Simulation summary

Crystal & Space group & Theory & Volume per atom [Å³/atom] \\
\hline
Co$_{4}$Er$_{4}$B$_{3}$C & No. 69 & DFT (PBEsol) & 15.3 \\
Al$_{6}$Ti$_{4}$Zr$_{3}$Hf & No. 44 & DFT (PBEsol) & 17.5 \\
CsRbNa2Cu2P2 & Pm & MACE-MPA-0 (machine-learned potential) & 28.0 \\
Al$_{2}$Au$_{8}$Y & No. 12 & DFT (r2SCAN) & 18.2 \\